Calculated properties

With MACE-MPA-0 (machine-learned potential), we obtain for rhombohedral BaB2PbO6 (R-3, rhombohedral) (remark: without LO-TO splitting) a highest-frequency Γ mode without LO–TO splitting of 1119 cm^-1.

With PET-OMat-S (machine-learned potential), we obtain for AgHg2AlTe4 (I-42m) (at 6 GPa) an average volume per atom of 30 Å^3/atom.